DFT results

Compound, Symmetry, Case, Functional, Remark, Result
IrFe5, Cmmm, -, r2SCAN meta-GGA, -, density of states within about 0.2 eV of the Fermi energy 0.502 states/eV per atom; spin polarisation in the vicinity of the Fermi level -49.90 %; largest single-site spin moment (m_max) 2.955 μ_B
CrNi7, Fm-3m, -, DFT (PBEsol), -, formation energy from the elements 0.03 eV per atom
Ag4Sc4Te7Se, R3m, -, DFT-LDA, doubtful: it includes the strain energy of another functional's geometry, formation energy from the elements -0.70 eV per atom
NbSn2TiS8, P3m1, -, rVV10, -, lowest optical phonon frequency at Γ (imaginary shown as negative) 19.94 cm⁻¹
HfZr2S3Se3, R3, -, PET-MAD-S 1.6+D3(BJ) (machine-learned potential), without LO-TO splitting, highest optical phonon frequency at Γ 302 cm⁻¹
K2SI3Br3, Fmm2, +1.6% biaxial strain in the (001) plane, r2SCAN meta-GGA, -, energy difference ΔE with respect to the unstrained lattice 0.863 meV atom⁻¹; avg. in-plane stress (+ = tension) 0.251 GPa
Zn2RbI5, C2, -, HISS+SOC, -, electron effective mass 0.35 m0
C2H6Hg, P21/c, +1.12% shear strain between [001] and [010], HSE06+D3, doubtful, directionally averaged hole effective mass (harmonic mean) 2.209 m0